Relaxed structures from a DFT study of these cases:
- a Si dangling bond (backed by two N and one O) with added Br near the interface of Si4O5N2 on Si(001)
- a Si dangling bond (backed by two N and one O) near the interface of Si4O5N2 on Si(001)

They can include metastable forms and reference structures, such as a clean host or a free molecule. Learned potentials proposed many of the starting structures, and made any amorphous part.

A periodic cell (BrH5N22O54Si154), relaxed in r2SCAN:
236
Lattice="11.5491 0 0 0 11.5491 0 -0.5436 -0.5228 28.8671" pbc="T T T"
O 10.93 7.296 0.168
O 0.412 11.349 0.302
O 3.321 11.326 0.336
Si 10.317 11.42 0.5
Si 2.207 3.556 0.649
Si 9.312 3.842 0.564
O 5.162 6.026 0.593
Si 4.963 11.26 0.641
Si 4.582 7.535 0.666
Si 5.206 3.283 0.822
Si 9.487 7.447 1.012
Si 2.282 7.584 1.017
Si 1.86 11.35 1.125
Si 9.574 1.789 1.809
O 5.565 8.067 1.853
Si 5.485 5.233 2.035
Si 1.804 5.521 2.02
Si 9.566 9.58 1.96
Si 5.499 1.464 2.14
Si 1.849 1.828 2.231
Si 9.395 5.511 2.228
Si 5.549 9.662 2.293
Si 1.83 9.419 2.379
Si 7.598 1.72 3.263
Si 11.365 1.858 3.409
Si 7.404 5.6 3.413
Si 11.417 5.554 3.427
Si 7.632 9.649 3.391
Si 3.661 5.557 3.502
Si 11.351 9.452 3.513
Si 3.708 1.725 3.63
Si 3.7 9.563 3.739
Si 7.51 3.647 4.733
Si 7.511 7.604 4.702
Si 7.596 -0.068 4.816
Si 11.367 7.494 4.809
Si 11.375 11.446 4.779
Si 3.711 3.685 4.913
Si 11.39 3.699 4.858
Si 3.71 7.509 4.87
Si 3.654 11.446 5.047
Si 9.419 7.526 6.134
Si 9.49 -0.11 6.189
Si 1.758 3.68 6.232
Si 5.656 3.668 6.213
Si 9.427 3.697 6.161
Si 1.747 7.529 6.182
Si 5.652 7.55 6.181
Si 1.68 11.431 6.246
Si 5.67 11.422 6.217
Si 9.431 5.624 7.538
Si 1.721 9.471 7.527
Si 5.629 9.477 7.546
Si 9.457 9.474 7.504
Si 1.738 1.776 7.602
Si 5.638 1.762 7.589
Si 9.467 1.789 7.566
Si 1.756 5.624 7.573
Si 5.66 5.621 7.55
Si 3.69 1.748 8.914
Si -0.167 1.774 8.946
Si 7.548 1.754 8.938
Si 3.708 5.627 8.912
Si 7.545 5.624 8.946
Si 11.367 5.626 8.921
Si 3.66 9.492 8.863
Si 7.55 9.485 8.904
Si 11.371 9.481 8.894
Si 3.671 7.593 10.246
Si -0.159 -0.164 10.299
Si 3.67 -0.172 10.276
Si 7.537 -0.164 10.313
Si -0.156 3.685 10.283
Si 3.692 3.669 10.255
Si 7.534 3.675 10.272
Si -0.159 7.584 10.262
Si 7.544 7.578 10.274
Si 1.78 3.65 11.637
Si 9.458 3.627 11.601
Si 5.605 3.676 11.62
Si 1.759 7.556 11.649
Si 9.479 7.603 11.617
Si 5.593 7.656 11.6
Si 1.774 -0.175 11.68
Si 5.575 -0.162 11.653
Si 9.474 -0.158 11.668
Si 9.516 5.599 12.811
Si 5.545 5.688 12.832
Si 5.571 1.753 13.013
Si 9.458 1.75 13.05
Si 1.768 5.584 12.958
Si 1.752 1.744 13.062
Si 1.811 9.46 13.073
Si 5.622 9.522 13.098
Si 9.468 9.495 13.058
Si 7.547 5.749 13.986
Si -0.2 5.433 14.246
Si 3.707 5.67 14.304
Si -0.179 1.69 14.449
Si 7.493 1.717 14.373
Si 3.682 1.804 14.437
Si -0.143 9.413 14.397
Si 3.72 9.46 14.518
Si 7.571 9.632 14.485
Si 7.352 3.857 15.265
Si -0.121 7.359 15.529
Si 7.562 7.534 15.498
Si 3.621 3.803 15.743
Si -0.194 -0.26 15.829
Si 3.735 -0.108 15.82
Si -0.248 3.605 15.83
Si 3.736 7.478 15.864
Si 7.62 -0.022 16.051
Si 9.085 3.856 16.737
Si 5.64 4.44 16.773
Si 5.818 6.795 16.844
Si 9.48 7.086 16.766
Si 1.69 6.877 16.931
Si 1.744 0.166 17.029
H 1.725 1.665 17.035
Si 1.715 4.369 17.066
Si 5.58 -0.045 17.315
N 9.308 5.426 17.403
Si 9.655 -0.068 17.498
O 8.323 2.748 17.76
O 1.36 7.835 18.235
O 5.376 10.118 18.234
O 6.077 3.954 18.315
O 6.525 7.059 18.307
N 5.648 1.351 18.419
N 9.745 7.639 18.415
O 10.24 1.087 18.543
O 9.369 10.228 18.5
Si 6.918 2.591 18.589
O 1.986 3.706 18.553
Si 9.726 6.003 18.936
Si 1.839 -0.053 19.366
O 11.16 5.457 19.451
O 3.4 8.687 19.544
Si 9.335 8.916 19.45
N 3.556 -0.095 19.617
Si 4.422 9.949 19.564
Si 1.799 8.378 19.688
Si 4.542 1.329 19.788
Si 7.155 6.978 19.786
Si 10.865 1.321 20.044
N 1.042 1.489 19.956
Si 1.925 3.039 20.035
O 7.429 2.288 20.085
N 8.512 5.897 20.114
N 7.752 8.586 20.087
N 1.167 9.991 20.057
N 3.486 2.526 20.576
O 1.358 7.112 20.691
O 7.548 -0.336 20.8
Si 0.453 5.707 20.823
Br 5.408 6.12 20.846
O 10.34 9.032 20.774
O 5.383 9.705 20.843
O 10.598 0.002 20.933
O 10.149 2.514 20.887
O 1.33 4.298 20.978
Si 6.987 9.721 21.102
Si 7.061 1.164 21.219
Si -0.119 10.193 21.189
N 5.38 1.163 21.334
Si 9.013 5.651 21.737
N 10.75 5.873 22.03
H 2.917 0.519 22.091
Si 3.894 1.611 22.075
O 8.619 4.162 22.233
Si 9.253 2.678 22.257
O 8.01 1.639 22.438
O 8.098 6.724 22.544
O 7.322 9.299 22.642
O 0.536 10.363 22.677
O 5.671 7.483 23.436
Si 7.256 7.841 23.351
O 3.969 2.044 23.647
O 10.178 2.458 23.555
H 1.238 4.714 23.75
Si 10.966 6.173 23.719
O 10.813 7.759 24.069
Si 1.014 10.896 24.163
H 7.065 4.42 24.327
N 0.868 5.472 24.309
O 2.524 -0.062 24.369
O 3.243 8.118 24.361
O 9.649 5.55 24.457
O 0.064 0.568 24.616
Si 4.718 7.539 24.73
Si 3.594 1.042 24.916
Si 10.496 1.682 24.933
N 7.869 7.766 24.948
N 0.886 9.498 25.139
N 7.112 4.973 25.172
Si 8.395 6.095 25.334
Si 10.913 8.765 25.346
O 4.923 0.269 25.43
O 4.602 6.047 25.397
O 9.802 9.932 25.431
O 9.219 0.938 25.598
Si 2.205 8.52 25.562
N 5.394 8.634 25.864
O 11.017 2.8 25.966
Si 1.358 5.559 25.965
N 7.287 10.563 26.038
O 3.043 1.96 26.13
Si 7.078 8.842 26.063
Si 5.739 5.16 26.177
O 1.814 7.088 26.22
Si 8.915 11.033 26.243
O 2.486 4.477 26.391
Si 5.943 -0.072 26.663
O 10.882 7.92 26.72
O 2.965 9.391 26.68
N 5.107 3.684 26.796
Si 3.413 3.295 27.011
N 0.016 5.262 27.011
N 8.881 6.15 26.958
Si 4.461 9.12 27.202
O 6.505 1.312 27.298
Si -0.383 3.62 27.344
O 6.304 6.045 27.429
Si 10.47 6.515 27.43
O 7.481 8.388 27.577
O 9.247 11.029 27.834
Si 6.09 2.763 27.927
N 5.113 10.557 27.9
Si 7.641 6.797 27.963
O 0.735 2.832 28.193
O 4.383 7.904 28.246
O 9.9 3.59 28.314
O 7.441 3.458 28.48
H 1.227 7.307 28.526
N 3.201 2.989 28.727

A periodic cell (BrH5N22O54Si154), relaxed in HSE06:
236
Lattice="11.5491 0 0 0 11.5491 0 -0.5436 -0.5228 28.8671" pbc="T T T"
O 10.924 7.285 0.166
O 0.397 11.351 0.331
O 3.306 11.321 0.357
Si 10.305 11.419 0.525
Si 9.305 3.831 0.57
O 5.153 6.034 0.616
Si 4.946 11.257 0.65
Si 2.197 3.563 0.661
Si 4.573 7.54 0.693
Si 5.181 3.291 0.83
Si 9.486 7.444 1.009
Si 2.274 7.581 1.046
Si 1.848 11.351 1.144
Si 9.569 1.789 1.83
O 5.554 8.072 1.877
Si 1.801 5.518 2.045
Si 9.561 9.575 1.974
Si 5.484 1.468 2.145
Si 5.47 5.236 2.051
Si 1.845 1.832 2.243
Si 9.389 5.509 2.228
Si 5.538 9.665 2.309
Si 1.819 9.421 2.398
Si 7.587 1.72 3.27
Si 11.361 1.86 3.422
Si 7.399 5.597 3.42
Si 11.407 5.553 3.438
Si 7.625 9.648 3.4
Si 3.654 5.56 3.521
Si 11.34 9.452 3.529
Si 3.701 1.727 3.642
Si 3.691 9.566 3.754
Si 7.502 3.646 4.74
Si 7.504 7.603 4.708
Si 7.588 -0.067 4.822
Si 11.358 7.492 4.82
Si 11.366 11.448 4.788
Si 3.705 3.686 4.926
Si 11.382 3.701 4.87
Si 3.702 7.512 4.883
Si 3.645 11.449 5.06
Si 9.41 7.527 6.14
Si 9.481 -0.107 6.195
Si 1.751 3.682 6.24
Si 5.65 3.669 6.221
Si 9.417 3.697 6.167
Si 1.738 7.529 6.19
Si 5.647 7.551 6.188
Si 5.664 11.424 6.223
Si 1.67 11.433 6.254
Si 9.422 5.625 7.543
Si 1.713 9.473 7.531
Si 9.448 9.476 7.507
Si 1.729 1.777 7.608
Si 5.631 1.763 7.595
Si 9.458 1.79 7.571
Si 1.748 5.625 7.58
Si 5.652 5.623 7.555
Si 5.623 9.479 7.551
Si 3.682 1.749 8.915
Si 7.541 1.755 8.942
Si 11.373 1.775 8.949
Si 3.7 5.63 8.916
Si 7.537 5.627 8.95
Si 11.358 5.628 8.924
Si 3.652 9.494 8.865
Si 7.543 9.488 8.907
Si 11.363 9.484 8.896
Si 3.662 7.596 10.247
Si -0.167 -0.162 10.3
Si 3.661 -0.17 10.277
Si 7.529 -0.163 10.316
Si -0.164 3.688 10.283
Si 3.684 3.671 10.255
Si 7.526 3.677 10.272
Si -0.168 7.587 10.262
Si 7.536 7.581 10.275
Si 9.451 3.63 11.599
Si 1.773 3.654 11.634
Si 5.598 3.676 11.617
Si 1.75 7.56 11.647
Si 9.472 7.608 11.616
Si 5.584 7.661 11.598
Si 1.766 -0.172 11.679
Si 5.567 -0.161 11.652
Si 9.467 -0.155 11.668
Si 9.51 5.603 12.805
Si 5.537 5.689 12.822
Si 5.564 1.755 13.009
Si 9.45 1.755 13.046
Si 1.761 5.588 12.953
Si 1.743 1.749 13.057
Si 1.801 9.462 13.071
Si 5.614 9.524 13.097
Si 9.459 9.498 13.058
Si 7.538 5.753 13.973
Si -0.206 5.439 14.241
Si 3.701 5.671 14.293
Si -0.187 1.698 14.443
Si 7.485 1.72 14.367
Si 3.673 1.808 14.429
Si -0.152 9.417 14.395
Si 3.711 9.46 14.512
Si 7.562 9.636 14.483
Si 7.346 3.863 15.253
Si -0.129 7.361 15.527
Si 7.556 7.532 15.487
Si 3.614 3.807 15.73
Si -0.205 -0.25 15.82
Si 3.721 -0.104 15.81
Si -0.257 3.614 15.82
Si 3.734 7.473 15.85
Si 7.607 -0.016 16.045
Si 9.074 3.861 16.729
Si 5.633 4.444 16.756
Si 5.816 6.796 16.835
Si 9.468 7.079 16.758
Si 1.69 6.875 16.917
Si 1.732 0.185 17.016
H 1.713 1.685 17.001
Si 1.708 4.37 17.053
Si 5.562 -0.035 17.307
N 9.302 5.426 17.403
Si 9.645 -0.06 17.49
O 8.303 2.747 17.737
O 1.378 7.83 18.223
O 5.358 10.132 18.224
O 6.062 3.952 18.295
O 6.521 7.064 18.297
N 5.628 1.359 18.406
N 9.725 7.643 18.401
O 10.227 1.086 18.544
O 1.975 3.711 18.541
O 9.36 10.228 18.478
Si 6.903 2.591 18.571
Si 9.713 6.013 18.934
Si 1.829 -0.042 19.352
Si 9.327 8.924 19.435
O 11.145 5.475 19.453
O 3.397 8.699 19.544
N 3.544 -0.083 19.604
Si 4.412 9.963 19.556
Si 1.799 8.384 19.675
Si 4.528 1.339 19.777
Si 7.153 6.993 19.776
N 1.032 1.497 19.941
Si 10.858 1.319 20.04
Si 1.912 3.048 20.023
N 1.166 9.997 20.038
O 7.417 2.282 20.063
N 8.505 5.914 20.116
N 7.747 8.601 20.077
N 3.47 2.53 20.568
O 1.351 7.122 20.68
O 10.341 9.04 20.748
O 7.537 -0.33 20.816
Si 0.444 5.722 20.818
Br 5.413 6.147 20.84
O 5.377 9.72 20.829
O 10.607 -0.001 20.926
O 10.142 2.498 20.899
O 1.319 4.31 20.962
Si 6.976 9.726 21.099
Si 7.045 1.174 21.207
Si -0.115 10.191 21.176
N 5.365 1.176 21.315
Si 9.009 5.663 21.737
N 10.746 5.892 22.03
H 2.91 0.515 22.08
Si 3.881 1.611 22.063
O 8.632 4.169 22.222
Si 9.242 2.678 22.259
O 7.983 1.661 22.427
O 8.084 6.724 22.545
O 7.298 9.29 22.634
O 0.539 10.351 22.665
Si 7.234 7.837 23.349
O 5.652 7.48 23.443
O 3.964 2.034 23.637
O 10.144 2.445 23.57
H 1.235 4.736 23.738
Si 10.952 6.181 23.721
O 10.798 7.761 24.084
Si 1.004 10.888 24.152
H 7.06 4.412 24.344
N 0.847 5.471 24.312
O 2.504 -0.052 24.362
O 9.631 5.559 24.449
O 3.235 8.106 24.374
O 0.039 0.549 24.597
Si 4.71 7.534 24.743
Si 3.586 1.041 24.91
Si 10.482 1.665 24.939
N 7.845 7.767 24.946
N 0.881 9.493 25.135
N 7.107 4.973 25.182
Si 8.383 6.103 25.33
O 4.904 0.257 25.432
O 4.604 6.045 25.41
Si 10.908 8.762 25.361
O 9.79 9.917 25.471
O 9.216 0.921 25.62
Si 2.193 8.507 25.568
N 5.379 8.631 25.878
O 11.02 2.772 25.976
Si 1.342 5.549 25.965
O 3.048 1.966 26.122
Si 7.062 8.841 26.069
N 7.272 10.561 26.056
Si 5.74 5.16 26.19
O 1.801 7.076 26.222
Si 8.902 11.023 26.272
O 2.472 4.471 26.388
Si 5.919 -0.078 26.669
O 10.894 7.91 26.729
O 2.95 9.371 26.691
N 5.099 3.688 26.809
Si 3.405 3.298 27.012
N -0.001 5.247 27.007
N 8.877 6.161 26.951
Si 4.445 9.112 27.216
O 6.466 1.307 27.305
Si -0.401 3.607 27.346
O 6.308 6.038 27.442
Si 10.466 6.509 27.431
O 7.469 8.384 27.578
Si 6.068 2.757 27.94
N 5.091 10.553 27.908
O 9.228 11.025 27.863
Si 7.642 6.799 27.961
O 0.707 2.841 28.223
O 9.868 3.574 28.296
O 4.37 7.912 28.274
O 7.419 3.429 28.513
H 1.223 7.286 28.552
N 3.183 2.996 28.726
